r²SCAN predicts that Ti₂Rh₆B (space group #225) has a K0 of 251 GPa. r²SCAN gives Li₁₀B₁₄O₂₅Cl₂ (space group #196) a K0 of 107 GPa.